Computed values

r2SCAN+rVV10 run on grumiplucite (Bi2HgS4) (space group C2/m) finished: density = 6.99 g/cm³, energy above competing phases = -12 meV/atom, cohesive energy = 2.97 eV/atom [lab value: density = 7.02 g/cm³ (grumiplucite, calculated from X-ray cell)]
r2SCAN+rVV10 run on paraelectric LiNbO3 finished: density = 4.66 g/cm³, energy above competing phases = 33 meV/atom, cohesive energy = 6.19 eV/atom [lab value: LiNbO3 (point group 3m, R3c): density = 4.7 g/cm³ (single crystal)]
r2SCAN run on Sm3Ni3Sb4 (space group I-43d) finished: density = 8.47 g/cm³, energy above competing phases = 35 meV/atom, states at Fermi level = 0.62 per eV per atom
r2SCAN run on GdRhIn (space group P-62m) finished: density = 9.67 g/cm³, energy above competing phases = 9 meV/atom, cohesive energy = 4.75 eV/atom, states at Fermi level = 0.60 per eV per atom
r2SCAN run on IrS2 (space group Pnma) finished: density = 8.43 g/cm³, energy above competing phases = -51 meV/atom, cohesive energy = 4.84 eV/atom [lab value: density = 8.43 g/cm³ (orthorhombic), cohesive energy = 4.77 eV per atom]
r2SCAN+rVV10 run on ZrRuH3 (space group Cmcm) finished: density = 7.42 g/cm³, energy above competing phases = -72 meV/atom, cohesive energy = 4.40 eV/atom, states at Fermi level = 0.21 per eV per atom
r2SCAN+U run on SrCoRuO5 (space group P2_1/c) finished: density = 5.46 g/cm³, energy above competing phases = 48 meV/atom
r2SCAN+rVV10 run on Zr2Pd (space group I4/mcm) finished: density = 8.01 g/cm³, energy above competing phases = 14 meV/atom, cohesive energy = 5.94 eV/atom, states at Fermi level = 1.03 per eV per atom [lab value: Zr2Pd (amorphous): density = 7.84 g/cm³ (melt-spun metallic glass, nominal composition)]
r2SCAN run on ZrCu3Si2 (space group C2/m) finished: density = 6.70 g/cm³, energy above competing phases = 33 meV/atom, cohesive energy = 4.85 eV/atom, states at Fermi level = 0.26 per eV per atom
r2SCAN run on Zr2CH (space group P3m1), NSP calculation finished: density = 6.11 g/cm³, cohesive energy = 6.15 eV/atom, states at Fermi level = 0.639 per eV per atom
r2SCAN run on Ti6Al2C (space group Fm-3m), NSP calculation finished: density = 4.21 g/cm³, cohesive energy = 5.21 eV/atom, states at Fermi level = 2.154 per eV per atom
r2SCAN+rVV10 run on SiSeS (space group P21/c) finished: density = 3.08 g/cm³, energy above competing phases = 6 meV/atom, cohesive energy = 4.14 eV/atom [lab value: SiSeS (phase not stated): density = 2.63 g/cm³ (orthorhombic, shock-synthesised)]
r2SCAN run on ScZr4Te8 (space group R-3m) finished: density = 6.11 g/cm³, energy above competing phases = 24 meV/atom, cohesive energy = 4.58 eV/atom, states at Fermi level = 0.48 per eV per atom
r2SCAN+rVV10 run on LiZnGe (space group P-6m2) finished: density = 5.05 g/cm³, energy above competing phases = -8 meV/atom, cohesive energy = 2.72 eV/atom, states at Fermi level = 0.15 per eV per atom
r2SCAN run on Hf2Ni6Pt (space group C2/m) finished: density = 12.67 g/cm³, energy above competing phases = 81 meV/atom, cohesive energy = 5.63 eV/atom, states at Fermi level = 0.75 per eV per atom
r2SCAN+rVV10 run on CuCrAs2Se6 (space group C2) finished: density = 5.30 g/cm³, energy above competing phases = 113 meV/atom, cohesive energy = 3.25 eV/atom
r2SCAN+U run on Li24CaMn3Cl32 (space group I4/mmm) finished: density = 2.27 g/cm³, energy above competing phases = 11 meV/atom
r2SCAN+rVV10 run on SnGe (space group F-43m) finished: density = 5.59 g/cm³, energy above competing phases = 29 meV/atom, cohesive energy = 3.73 eV/atom, states at Fermi level = 0.00 per eV per atom
r2SCAN run on MgZn4S5 (space group P3m1) finished: density = 3.67 g/cm³, energy above competing phases = 18 meV/atom, cohesive energy = 3.34 eV/atom
r2SCAN run on G-phase Hf6Ni16Ge7 finished: density = 11.01 g/cm³, energy above competing phases = -29 meV/atom, cohesive energy = 5.42 eV/atom, states at Fermi level = 0.52 per eV per atom
r2SCAN run on YNi9Si3 (space group C2/m) finished: density = 7.61 g/cm³, energy above competing phases = 62 meV/atom, cohesive energy = 5.08 eV/atom, states at Fermi level = 0.64 per eV per atom
r2SCAN+rVV10 run on VI2Br (space group C2/m) finished: density = 4.84 g/cm³, energy above competing phases = 9 meV/atom, cohesive energy = 3.18 eV/atom
r2SCAN run on ZnPdP2O7 (space group Imma) finished: density = 4.74 g/cm³, energy above competing phases = 30 meV/atom, cohesive energy = 4.82 eV/atom
r2SCAN run on CaYO2(O2) (space group Cm) finished: density = 3.84 g/cm³, energy above competing phases = 104 meV/atom, cohesive energy = 5.52 eV/atom